Simulation summary

| crystal | symmetry | system | method | average nearest-neighbor outward relaxation at the defect site [Å] | maximum change in position of a host atom [Å] |
|---|---|---|---|---|---|
| Ba2AlNbO6 | No. 123 | neutral Nb monovacancy (V(Nb)), 40-atom cell | r2SCAN | 0.239 | 0.484 |